According to r2SCAN meta-GGA, LuAP in R-3c has a principal EFG component V_zz at the Lu site of 26.9 ×10²¹ V/m², an asymmetry parameter η of the Lu EFG tensor of 0.00, an absolute value of the nuclear quadrupole coupling constant of lutetium of 2271 MHz, a highest pure quadrupole resonance frequency of lutetium of 487 MHz, a principal EFG component V_zz at the Al site of 0.41 ×10²¹ V/m² and an asymmetry parameter η of the Al EFG tensor of 0.00.
At the r2SCAN meta-GGA level, Y2Ni4AsP3 in P-4m2 shows an unscreened Drude ħω_p of 3.97 eV, a smallest eigenvalue of the unscreened plasma frequency tensor of 3.26 eV, a lowest plasmon energy ħω_pl of 18.55 eV, an opaque-surface solar absorptance α_sol of 45 %, a luminous transmittance of a 10 nm thick film of 27 % and a hyperbolic window width of 0.00 eV.
According to r2SCAN+SOC, CsKPtBi2 in Pmma has a spin-orbit-induced spin splitting in the valence band of 0.00 meV, a valence-band spin-splitting strength α_v of 0.00 eV Å, a conduction-electron spin splitting of 0.00 meV and a spin-splitting strength α in the conduction band of 0.00 eV Å.
At the r2SCAN meta-GGA level, BaMnS3 in Pnma shows an elastic stiffness C44 of 26.0 GPa, an elastic stiffness C55 of 19.9 GPa and an elastic stiffness C66 of 6.3 GPa.
At the r2SCAN meta-GGA level, ScRh4ZnAl2 in P4/mmm shows an interband ε_2 at 3 eV of 13 and an interband ε_2 at 5 eV of 9.6.
At the r2SCAN meta-GGA level, Ti2FeAu in P4/mmm shows a real part of the relative permittivity at 633 nm of 1.1 and an imaginary part of the dielectric function at 633 nm of 16.
At the r2SCAN+rVV10 level, C6HCl6N in Pbcm shows an occupation n_3p per Cl atom of 5.0 and a centroid of the occupied Cl 3p PDOS (E_VBM = 0) of -2.96 eV.
According to r2SCAN+rVV10, Ni5SbSe2 in I4/mmm has a density of electronic states at ε_F of 0.66 per eV per atom.